HSE06 gives triclinic Re<sub>3</sub>Se<sub>4</sub>Cl (space group P-1) a calculated band gap of 1.71 eV. Experiment gives it a band gap of 1.58 eV (electronic gap, exfoliated multilayer flakes).
GW (G0W0@r2SCAN) gives Ho2CF2 (space group P-3m1) (remark: 4f levels left out) a calculated least direct gap of 2.37 eV, a quasiparticle weight at valence top of 0.75 and a quasiparticle weight at conduction bottom of 0.79.
r2SCAN+rVV10 gives trigonal RhSCl (space group P3m1) a nearest neighbours (Rh–S) of 2.29 Å and a nearest neighbours (Rh–Cl) of 2.51 Å.
r²SCAN gives triclinic VNi<sub>4</sub>Pt<sub>4</sub> (space group P1) a plasma frequency of 3.01 eV, a rms Fermi velocity of 2.14 ×10⁵ m/s, a resistivity times mean free path of 13.6 ×10⁻¹⁶ Ω m², a lowest plasma frequency of 2.76 eV, a highest plasma frequency of 3.25 eV and a resistivity times mean free path along best axis of 12.1 ×10⁻¹⁶ Ω m².
r²SCAN predicts that Os-189 Mossbauer data on hexagonal RaOsO<sub>3</sub> (space group P6<sub>3</sub>/mmc) has an isomer shift against a source of ¹⁸⁹Ir (Os) of 1.11 mm/s.
r²SCAN gives hexagonal La<sub>6</sub>RhGe<sub>2</sub> (space group P-62m) an elastic constant (C11) of 72.0 GPa, an elastic constant (C12) of 41.8 GPa, an elastic constant (C13) of 43.5 GPa, an elastic constant (C33) of 84.8 GPa and an elastic constant (C44) of 23.4 GPa.
r²SCAN gives monoclinic Ti<sub>2</sub>Pd<sub>3</sub>Cu<sub>2</sub> (space group C2/m) an interband ε2 (3 eV) of 23 and an interband ε2 (5 eV) of 7.7.
r2SCAN+rVV10 gives orthorhombic BaLaCuSe<sub>3</sub> (space group Cmcm) an electron density of states mass of 0.68 m_e, an effective density of conduction states at 300 K of 1.4e+19 per cm³, a distance to the next conduction band of 0.44 eV, a hole mass of 1.2 m_e, a hole density of states mass of 1.3 m_e and an effective density of valence states at 300 K of 3.6e+19 per cm³.